Simulation summary

At the DFT (r2SCAN) level, LaNiRhAsP (No. 129) shows a net moment of 0.00 μB per atom.

According to DFT (r2SCAN), W5Mo (Cmmm) has a plasma frequency of 6.99 eV, a rms Fermi velocity of 8.60 ×10⁵ m/s, a resistivity times mean free path of 9.22 ×10⁻¹⁶ Ω m², a lowest plasma frequency of 6.96 eV, a highest plasma frequency of 7.04 eV and a resistivity times mean free path along best axis of 9.12 ×10⁻¹⁶ Ω m².